[r2SCAN+rVV10] Co(CO)₃(NO)/H/Si₀.₅Ge₀.₅(100)-(2×1) with 1 ML H, i.e. one H per surface dimer atom, molecular adsorbate, areal density 0.82 nm⁻² (remark: one random arrangement of the alloy): deformation energy of the surface = 0.01 eV, deformation energy of the adsorbate = 0.01 eV, interaction energy of the deformed adsorbate and surface = -0.36 eV, nonlocal dispersion term of the adsorption energy = -0.29 eV
[rev-vdW-DF2] CH3CH(CH3)CH3 adsorbed on Al/Sc-terminated Al3Sc(111): C-C bond length within the adsorbate = 1.53 Å
[detailed balance with unit sticking on r2SCAN+rVV10//rev-vdW-DF2] SiF(CH₃)₃ on Pt(111) (remark: the same calculation in rev-vdW-DF2 missed its lab check on binding energies): log10 of the desorption rate constant in s⁻¹ (200 °C) = 9.1, log10 of the desorption rate constant in s⁻¹ (300 °C) = 10.2, log10 of the desorption rate constant in s⁻¹ (400 °C) = 10.8
[rev-vdW-DF2] the reaction CH3N* → CH3* + N* on Al/Ni-terminated NiAl(110) (remark: this method missed its lab check): activation barrier from the adsorbed reactant = 1.94 eV
[B2GP-PLYP-D3(BJ)//ωB97X-D3(BJ)] gaseous WH3⁺, quintet, rearranged, cation of: tungsten trihydride (remark: the singlet is spin-contaminated, so the true gap may differ much; a ground state's spin is unsure): electronic energy of the singlet relative to the quintet = 0.49 eV
[DD-PBE0 on HSE06 geometries] Si, Tc in an interstitial position, charge -1, spin 1, about Td symmetry, nucleus: Si with 4 Si at 2.31 to 2.36 Å, 4.77 Å from the atom with the most spin, mean of 4 alike (remark: sensitive to the k-mesh): net spin on the atom (in its Voronoi cell) = 0.013 electrons
[transition-state theory on ωB97M-V//PBE0-D3(BJ)] gas-phase reaction InI3 + H2S → InI2(SH) + HI (remark: not checked against measurements; the saddle lies below the separated products; the barrier from the reactants' complex may be much higher): log10 of the rate per molecule in s⁻¹ under 100 Pa of the co-reactant (200 °C) = -1.3, log10 of the rate per molecule in s⁻¹ under 100 Pa of the co-reactant (300 °C) = -0.6, log10 of the rate per molecule in s⁻¹ under 100 Pa of the co-reactant (400 °C) = 0.0
[transition-state theory on optB88-vdW//r2SCAN+rVV10] OH-terminated amorphous Al₂O₃ (7.2 OH nm⁻²), reaction O-H* + MoO2Cl2 → O-MoO2Cl* + HCl at a full inhibitor layer of aniline (bound by aniline + OH* → C6H6N* + H2O; 4.5 per nm²), 1.11 nm² periodic slab, gas held at 10 Pa (remark: not checked against measurements; an unconfirmed saddle; one patch of a glass that a learned potential made; the slab has a lower form; with estimated vibrations): log10 of the rate constant of the reaction from the adsorbed state in s⁻¹ (400 °C) = -1.6
[DFT (r2SCAN)] HfO₂ (space group Pca2₁), Ti on the Hf site, total spin moment of 1 μB in the +1 charge state and 0 μB in the 0 charge state (remark: the same atoms are lower as another defect; one charge would lose its carrier to a band; the host itself traps this carrier about as well; this method missed its lab check): transition level above valence band (+1/0) = -0.10 eV, transition level below conduction band (+1/0) = 5.04 eV
[DD-RSH-CAM] 2H-WS₂, Zn in an interstitial position (remark: a further charge may be stable; a lower state may be missing; this method missed its lab check): highest stable charge = 2 e, lowest stable charge = 0.00 e
[LAK on r2SCAN geometries] heavily silicon-doped SnO₂ (P42/mnm) with 3.12% tin-site substitution (8.6×10²⁰ cm⁻³), periodic dopants in the neutral charge state, lattice vectors of the r2SCAN-relaxed undoped host, spin-orbit effects omitted (remark: the same calculation in HSE06 missed its lab check): computed change in the band gap on doping (between the host-like band edges) = -0.174 eV
[ωB97X-D3(BJ)] gaseous SiCpMe, name: (cyclopentadienyl)(methyl)silicon: Hirshfeld charge on the Si atom = 0.15 e, Hirshfeld charge on the cyclopentadienyl ligand = -0.02 e, Hirshfeld charge on the methyl ligand = -0.13 e
[ωB97M-V//PBE0-D3(BJ)] gas-phase reaction In(iBu)Cl2 → InCl2 + iBu (remark: not checked against measurements): bond dissociation enthalpy at 298 K = 259.5 kJ/mol, Gibbs energy of reaction at 298 K and 1 bar = 203 kJ/mol, Gibbs energy of reaction at 500 K and 1 bar = 162 kJ/mol, Gibbs energy of reaction at 700 K and 1 bar = 121 kJ/mol
[r2SCAN+rVV10] bare copper(111), acetone adsorbed, surface cell area 0.88 nm²: molecular adsorption energy (negative if bound) = -0.62 eV
[r2SCAN-D4//ωB97X-D3(BJ)] gas-phase dissociative ionization e⁻ + BMe2(OiPr) → BMe2⁺ + OiPr + 2 e⁻ (remark: not checked against measurements): thermochemical threshold energy at 0 K = 11.65 eV
[DFT (r2SCAN)] beta-Si3N4 (space group P63/m), As on Si's site, net spin 0 μB at charge -1 and 1 μB at charge -2 (remark: it has rearranged away from the named sites; one charge is never the lowest (negative U); this method missed its lab check): transition level above valence band (-1/-2) = 4.29 eV, transition level below conduction band (-1/-2) = 0.70 eV
[ωB97M-V/SMD//B3LYP-D4] aqueous etch step in which water breaks the Si-H bond of SiH(SiH₃)₂-H (cluster model for silicon) with the aid of NH₃, associative pathway, 3 additional explicit waters, etchant concentration 1 mol/L (remark: this method missed its lab check): electronic energy of the reactant complex relative to the separated reactants = -22.5 kJ/mol, electronic energy of the first transition state relative to the separated reactants (Si-O forms and H transfer) = 15.7 kJ/mol, electronic energy of the intermediate relative to the separated reactants (adduct) = 10.8 kJ/mol, electronic energy of the second transition state relative to the separated reactants (Si-H breaks and H transfer) = 48.0 kJ/mol, electronic energy of the product complex relative to the separated reactants = -52.6 kJ/mol
[RPBE] germanium diffusion along the Σ5 (310)[001] symmetric tilt grain boundary in fcc gold (remark: the same calculation in r2SCAN missed its lab check): activation energy including any defect formation (along [1-30]) = 0.51 eV
[r2SCAN+rVV10] a-SiN:H ([H] = 20 at.%, cell composition Si₄₄N₆₂H₂₆), reaction Si-N + HF → Si-F + H-N of one molecule with one Si-N bond, at one 1.79 Å bond picked for a low transition state, with the attacked Si bonded to 1 H and 3 N, and the leaving N to 1 H and 2 Si at angles of 109° and 136° to the bond, in the product (remark: the glass is a bond-switching model; the molecule falls apart with no barrier): Bader charge of the attacked Si = 3.05 e, Bader charge of the leaving N = -1.60 e, Bader charge of the molecule's F = -0.88 e, Bader charge of the transferred H = 0.44 e
[binary-encounter-Bethe (BEB) theory on Hartree-Fock orbitals with an ωB97M-V threshold] gaseous InH2(hmds), name: (bis(trimethylsilyl)amido)dihydridoindium (remark: not checked against measurements): peak total electron-impact ionization cross section = 29.8 Å², electron energy at the peak of the ionization cross section = 72 eV
[ωB97M-V//ωB97X-D3(BJ)] gaseous GaCl(NH2)⁺, cation of: amidochlorogallium: ground-state spin multiplicity = 1
[LAK on r2SCAN geometries] amorphous InGaZnO4 of low density (5.24 g/cm³), O atom (bonded to 2 In, 1 Ga and 1 Zn; 3.42 Å from the defect) at interstitial H (charge -1; as a hydroxyl; nearest metals Zn at 2.4 Å, In at 2.6 Å, In at 3.0 Å, Ga at 3.2 Å and Ga at 3.2 Å) (remark: such values missed their lab check; a learned potential made the glass; metals trap two of the electrons, and in HSE06 such forms are almost never as stable as charge +1; includes a lasting rearrangement of the glass): quadrupole coupling C_Q of ¹⁷O = -3.26 MHz
[rev-vdW-DF2] elementary step CH₃CH(CH₃)N* + * → CH₃C(CH₃)N* + H* on θ-CuAl₂(001) with Al termination (remark: not checked against measurements): reaction energy (each species adsorbed separately) = 0.84 eV
[LAK on r2SCAN geometries] amorphous In-Ga-Zn oxide (In:Ga:Zn = 4:1:1), Zn atom (bonded to 4 O; to 5 O without the defect; 3.53 Å from the defect) at interstitial H (charge -1; as a hydroxyl; nearest metals Ga at 2.5 Å, In at 2.6 Å, In at 2.7 Å, Ga at 2.8 Å and In at 3.1 Å) (remark: such values missed their lab check; a learned potential made the glass; metals trap two of the electrons, and in HSE06 such forms are almost never as stable as charge +1; includes a lasting rearrangement of the glass): quadrupole coupling C_Q of ⁶⁷Zn = -30.3 MHz
[r2SCAN-D4//ωB97X-D3(BJ)] the gas-phase ligand exchange Co(CH2CHCH2)(CO)3 + Al(CH3)2Cl → CoCl(CO)3 + Al(CH2CHCH2)(CH3)2 (remark: not checked against measurements; DFT didn't confirm the whole path): transition-state enthalpy at 298 K (relative to the separated reactants, singlet path, step 1 of 2) = 80.9 kJ/mol
[RPBE on rescaled r2SCAN geometries] Mo (space group Im-3m), pair of substitutional aluminum (replacing molybdenum) and interstitial oxygen atoms, 3.34 Å pair in a 108-site cell, 2 host atoms common to both first shells, O–Mo coordination number 4 (remark: not checked against measurements; the interaction reaches far, so further shells and periodic images may matter): binding energy (positive if they attract) = 0.140 eV
[ωB97M-V//ωB97X-D3(BJ)] the gas-phase dissociative electron attachment e⁻ + tmeda → (CH3)2NCHCH2N(CH3)2 + H⁻, parent molecule: tetramethylethylenediamine (remark: not checked against measurements): thermochemical threshold energy at 0 K = 3.00 eV
[B2GP-PLYP-D3(BJ)//ωB97X-D3(BJ)] the gas-phase dissociative electron attachment e⁻ + Zn(NH2)2 → Zn(NH2)⁻ + NH2 (remark: not checked against measurements): thermochemical threshold energy at 0 K = 2.43 eV
[RPBE on rescaled rev-vdW-DF2 geometries] B in place of one Si atom 5.4 Å below the Si-terminated C49-TiSi2(021) surface, axes a < c < b (remark: the same calculation in rev-vdW-DF2 missed its lab check on pure metals; the real surface would probably be partly covered by its own adatoms): substitution energy (B taken from gaseous BH3 minus 3/2 H2, Si returned to solid Si) = -0.32 eV
[DFT (LDA)] parallel InSe homobilayer undergoing a sliding-induced stacking transition from AbbA BccB to AbbA CaaC, stacking notation starts at the bottom, capitals mark anions (remark: not checked against measurements): 2D elastic constant C11 of one layer = 57.5 N/m, 2D elastic constant C12 of one layer = 16.5 N/m
[DD-PBE0 on HSE06 geometries] bixbyite In2O3 (space group Ia-3), Co on In's site, charge +1, spin 1/2, on the In site with 6 O at a mean 2.18 Å, about S6 symmetry, nucleus: Co with 6 O at 1.94 Å, part of the defect and with the most spin (remark: not checked against measurements): quadrupole coupling eQVzz/h of ⁵⁹Co = 125 MHz
[RPBE at r2SCAN's lattice] zinc-blende ZnSe (space group F-43m), vacancy of Se next to interstitial H, charge +1, C2v symmetry, local vibrational mode: the highest of 3, an asymmetric Zn-H-Zn stretch (remark: rough, as the stretch pulls hard on its neighbours): harmonic wavenumber (64-site cell, one k-point) = 1176 cm-1